Calculated properties

Q: What does TASK give for an O vacancy near the interface of m-HfO2(001) on a-SiO2 (6.2 Å deep in the a-SiO2 layer measured from interface 1, bonded to 2 Si) (remark: one site in one model; one charge is only metastable; includes a wider rearrangement of the stack; not converged with the cell's size; the same calculation in HSE06 missed its lab check)?
A: The (+2/+1) charge transition level above the VBM of monoclinic HfO2 is 6.56 eV.